Simulation summary

YSc2AlN4 (No. 166), +0.8% biaxial strain in the (10-10) plane by HSE => strain along the (10-10) plane normal -0.498 %
GeC (No. 166), -1.5% biaxial strain in the (10-10) plane by r²SCAN => strain along the (10-10) plane normal 0.420 %
Zn5S3SeTe (No. 160), +3% biaxial strain in the (10-10) plane by r²SCAN => strain along the (10-10) plane normal -2.198 %
Sc4Au3In (R-3m), -1% biaxial strain in the (10-10) plane by r²SCAN => strain along the (10-10) plane normal 1.008 %
LaBN2 (R-3m), -2.25% biaxial strain in the (10-10) plane by r²SCAN => strain along the (10-10) plane normal 2.003 %
Cd2Hg2ZnSe5 (No. 160), +1.2% biaxial strain in the (10-10) plane by r²SCAN => strain along the (10-10) plane normal -1.311 %
ZnGeN2 (No. 166), +2% biaxial strain in the (10-10) plane by r²SCAN => strain along the (10-10) plane normal -1.012 %
Mg2Cd3S5 (No. 166), -1% biaxial strain in the (10-10) plane by r²SCAN => strain along the (10-10) plane normal 0.741 %
3R-CuAlO2, +2% biaxial strain in the (10-10) plane by r²SCAN => strain along the (10-10) plane normal -1.023 %
CdZn4S2Te3 (No. 160), +1.6% biaxial strain in the (10-10) plane by HSE => strain along the (10-10) plane normal -1.260 %
Sn5S2Se2Te (No. 160), +1.2% biaxial strain in the (10-10) plane by r²SCAN => strain along the (10-10) plane normal -0.942 %
SrZnO2 (R-3m), +2% biaxial strain in the (10-10) plane by r²SCAN => strain along the (10-10) plane normal -2.134 %
AuCrS2 (No. 166), -2% biaxial strain in the (10-10) plane by HSE => strain along the (10-10) plane normal 1.957 %
VFe4AlSi2 (No. 166), -0.75% biaxial strain in the (10-10) plane by HSE => strain along the (10-10) plane normal 0.418 %
Nb2AuC (R-3m), +1.5% biaxial strain in the (10-10) plane by r²SCAN => strain along the (10-10) plane normal -1.222 %